Calculated properties

* rhombohedral NbHfCN (#160): DFT-r2SCAN lattice constant a 3.182 Å, lattice constant c 15.70 Å, density 10.76 g/cm³, mean distance to the nearest neighbour 2.238 Å, shortest distance from N to its first shell of neighbours 2.270 Å, longest distance from N to its first shell of neighbours 2.289 Å